DFT results

amorphous Ge26As17Sb13Se44 | r²SCAN+rVV10 (remark: a learned potential made the glass; this method failed its lab check; its conductivities tend to be low) | AF thermal conductivity at 300 K: 0.163 W m⁻¹ K⁻¹ | thermal diffusivity (300 K): 0.118 mm²/s
amorphous Hf60Al19Zr16Ti5 oxide | r²SCAN+rVV10 (remark: a learned potential made the glass; this method failed its lab check; its conductivities tend to be low) | AF thermal conductivity at 300 K: 0.858 W m⁻¹ K⁻¹ | thermal diffusivity (300 K): 0.341 mm²/s
amorphous Zn58Ga24Si18 oxide | r²SCAN+rVV10 (remark: a learned potential made the glass; this method failed its lab check; its conductivities tend to be low) | AF thermal conductivity at 300 K: 0.694 W m⁻¹ K⁻¹ | thermal diffusivity (300 K): 0.281 mm²/s
melt-quenched amorphous (ZnO)0.4(SnO2)0.344(In2O3)0.111(WO3)0.144 | r²SCAN+rVV10 (remark: a learned potential made the glass; this method failed its lab check; its conductivities tend to be low) | AF thermal conductivity at 300 K: 0.723 W m⁻¹ K⁻¹ | thermal diffusivity (300 K): 0.289 mm²/s
amorphous As22Ga18S60 | r²SCAN+rVV10 (remark: a learned potential made the glass; this method failed its lab check; its conductivities tend to be low) | AF thermal conductivity at 300 K: 0.231 W m⁻¹ K⁻¹ | thermal diffusivity (300 K): 0.156 mm²/s
melt-quenched amorphous (ZrO2)0.454(HfO2)0.258(TiO2)0.258(Ta2O5)0.031 | r²SCAN+rVV10 (remark: a learned potential made the glass; this method failed its lab check; its conductivities tend to be low) | AF thermal conductivity at 300 K: 0.925 W m⁻¹ K⁻¹ | thermal diffusivity (300 K): 0.365 mm²/s
amorphous In6Se67S27 | r²SCAN+rVV10 (remark: a learned potential made the glass; this method failed its lab check; its conductivities tend to be low) | AF thermal conductivity at 300 K: 0.131 W m⁻¹ K⁻¹ | thermal diffusivity (300 K): 0.100 mm²/s
melt-quenched amorphous (SiO2)0.633(Al2O3)0.13(MgO)0.237 | r²SCAN+rVV10 (remark: a learned potential made the glass; this method failed its lab check; its conductivities tend to be low) | AF thermal conductivity at 300 K: 0.997 W m⁻¹ K⁻¹ | thermal diffusivity (300 K): 0.498 mm²/s